r2SCAN+rVV10 run on BaK8Se6 in I-42m finished: average K Bader charge = 0.78 e, average Ba Bader charge = 1.37 e, average Se Bader charge = -1.26 e
r²SCAN run on In3Pt12Cr in P4/mmm finished: shortest Cr–Pt distance = 2.73 Å, d_NN(Pt–Pt) = 2.73 Å, shortest Pt–In distance = 2.82 Å
r²SCAN run on IrNb2Hf in F-43m finished: unscreened Drude plasma energy = 4.93 eV, lowest volume plasmon energy E_p = 14.37 eV, localized surface plasmon resonance quality factor −ε_1/ε_2 at 633 nm = 0.05, opaque-surface solar absorptance α_sol = 34 %, VLT (10 nm film) = 15 %, mean imaginary dielectric constant ε₂ due to interband transitions at wavelengths of 800 to 2500 nm = 61
r²SCAN run on Mn7Zr4Ge6 in Im-3m finished: magnetic polarization J = 0.59 T, spin polarization ratio at the Fermi level = 16 %